Simulation summary

MgBi2O4 in C2/m, at 3 GPa
functional: r2SCAN meta-GGA
harmonic mean of the directional hole effective masses: 0.891 mₑ

monoclinic C6H7NO3 in P2_1/m
functional: HSE06+D3
remark: doubtful
harmonic mean of the directional hole effective masses: 2.728 mₑ